DFT results

HSE06-D3//r2SCAN+rVV10 gives acetic acid adsorbed on bare amorphous HfO2 (coverage 0.84 per nm², reacted: split into C2H3O2 (on Hf) and H (on O), 1 O-H bond opened) (remark: not checked against measurements; one small patch, and a learned potential made the glass; other products may be lower) an energy of reactive adsorption from the gas phase, negative for exothermic adsorption of -2.70 eV.